DFT results

Calculations on ScY5N6 (space group C2/m) with HSE06 yield a calculated E_g of 1.05 eV.
Calculations on MnSrGe2O6 (space group C2/c) with HSE06 yield an average volume per atom of 13.2 A^3/atom.
Calculations on the (011) facet of ditantalum silicide (Ta2Si) (space group Fddd) with r2SCAN yield a surface energy σ of 2.69 J/m2.
With r2SCAN, we obtain for MgSi64 (space group P-43m) (no spin) a calculated E_g of 0.00 eV.